DFT results

Crystal; Space group; Theory; Lowest optical phonon at the zone centre (negative if imaginary) [cm⁻¹]
MgPt₅Al₄; P4/mmm, No. 123; SevenNet-0 (machine-learned potential); 25.56
ZrV₂N; P4/nmm, No. 129; PET-OMat-S (machine-learned potential); 104.4
C₅H₉I₄Hg₂NO₂; P1, No. 1; rVV10; 18.56
PdPb3P4; I-42m; SevenNet-l3i5 (machine-learned potential); 48.52
Ni8Sn3; C2/m; SevenNet-0 (machine-learned potential); 56.92
Ag5FI4; I4/mmm; GFN1-xTB (tight binding); -73.66
Hf2Fe6B; Fm-3m; PET-OMat-S (machine-learned potential); 59.02
WTiNb₂O₈; Cm, No. 8; PET-OMat-S (machine-learned potential); 102.5
Ga6AlN3As4; R3m; PET-OMat-S (machine-learned potential); 36.45
MnVCo3Ni3; Amm2; PET-OMat-S (machine-learned potential); 150.6
C₄F₄S₃; P1̄, No. 2; HSE06+D3(BJ); 29.07
PbH₃Br; Cmc2₁, No. 36; HSE06+D3; 24.86
Nb15Ga; Pm-3m; MACE-MPA-0 (machine-learned potential); 97.96
Mg4Ag3; I4/mmm; PET-OMAD-S (machine-learned potential); 67.85
TaNbIr10; C2/m; PET-MAD-S 1.6 (machine-learned potential); 81.58
Co3Mn2Pd2Ni; P-4m2; MACE-MPA-0 (machine-learned potential); 101.5